unsupported 7-cation-layer ZrO2 (011) slab cleaved from the antipolar Pbca phase, indexed on a 10.1 × 5.3 × 5.1 Å cell, bare | r2SCAN+rVV10 (remark: not checked against measurements; the k-mesh can miss a band edge) | ionization energy averaged over both surfaces 6.67 eV | electron affinity χ (two-surface average) 2.50 eV | computed bandgap (counting any surface states) 4.2 eV
suspended 6-cation-layer-thick TiO2 membrane cut parallel to the (112) plane of anatase (I41/amd), at +2% biaxial strain, bare | r2SCAN+rVV10 (remark: not checked against measurements; the k-mesh can miss a band edge) | ionization energy averaged over both surfaces 8.15 eV | electron affinity χ (two-surface average) 5.45 eV | computed bandgap (counting any surface states) 2.7 eV